PBE gives the (010) surface of NbWSi4 (Cmmm) (16.1 Å film) a mean distance to the nearest neighbour of 2.591 Å, a distance between the film's outermost nuclei of 14.42 Å and a shortest distance between two atoms of 2.533 Å.

PBE+D3(BJ) predicts that a freestanding sheet of 1T-HfS$_{2}$ (P$\bar{3}$m1, #164) (thickness of 3 layers) has a mean distance to the nearest neighbour of 2.537 Å, a height between the outermost atoms of 14.46 Å and a mean spacing of the layers of 5.773 Å.

PBE gives the (100) surface of WGeSi (I4mm) (8.2 Å film) a mean distance to the nearest neighbour of 2.597 Å, a distance between the film's outermost nuclei of 6.782 Å and a shortest distance between two atoms of 2.520 Å.

LDA gives a (110) slab of SrMgScCd (t ≈ 8 Å, outermost Sr atoms replaced with Ba) a mean distance to the nearest neighbour of 3.029 Å, a height between the outermost atoms of 6.539 Å and a distance from a replaced site to the nearest atom of the rest of the film of 3.482 Å.